Calculated properties

YbI2 in Pnma, orthorhombic, in the EuI2 lattice; r2SCAN; calculated Eg 1.04 eV
AlB2Sb3 in P63mc; MS-B86bl; reflectivity at 589 nm 36.75 %; refractive index at 589 nm 4.052; k (589 nm) 0.323; refractive index at 193 nm 1.170; k (193 nm) 2.686
Ru4CoNi3 in Imm2, orthorhombic, pressure: 5 GPa; r2SCAN; mean atomic volume 12.0 A^3/atom
Ba2SrMnO6 in Fm-3m, cubic; r2SCAN; net spin moment 0.10 μB/atom